Calculated properties

## monoclinic RbNaLa2Br8 (P2/m, monoclinic)
r²SCAN+rVV10 results
atomic volume: 37.3 Å³ per atom

## cubic BaCuAl (P213, cubic)
r²SCAN results
atomic volume: 26.6 Å³ per atom

## tetragonal Cs4Mg3Cl10 (I4/mmm, tetragonal)
r²SCAN+rVV10 results
atomic volume: 27.7 Å³ per atom

## Zr2Fe3Cu (P63/mmc)
r²SCAN results
atomic volume: 14.8 Å³ per atom